First-principles data

Task: estimate the DFT (PBEsol) result for Al3Sc in the amorphous state (melt-quenched) (remark: a learned potential made the glass).
Answer: typical Sc–Sc nearest-neighbor distance 3.28 angstrom, typical Sc→Al NN distance 2.83 angstrom and typical Al–Al nearest-neighbor distance 2.63 angstrom